Computed values

We ran r2SCAN+rVV10 on a surface O atom (bonded to 2 Si, and to Al of the adsorbate; 0.7 Å below the adsorbate-free surface's top heavy atom) beside reacted AlMe3 (split into C2H6Al (on O) and CH3 (on Si)) on OH-terminated amorphous SiO2 (4.1 OH nm⁻²) (coverage 0.69 × 10¹⁴ cm⁻²) (remark: one small patch, and a learned potential made the glass; the surface is metastable, as it has a lower form; other products may be lower) and found that its d_min(O–Si) is 1.68 Å, its O-Si bond length (max) is 1.71 Å and its O–Al(ads) bond length is 2.04 Å.